Computed values

We ran HSE06 on a neutral As interstitial in InGa₃P₂As₂ [R3m] (48-atom cell) and found that its calculated E_LUMO − E_HOMO is 0.000 eV.
When a Sn-for-Ti substitution in cubic titanium trialuminide (1 in 8) is calculated with r²SCAN, the unit-cell edge length a is 3.993 angstrom, the average nearest-neighbor distance at the 12-coordinate dopant site is 2.874 angstrom and the volume change per atom is 2.787 %.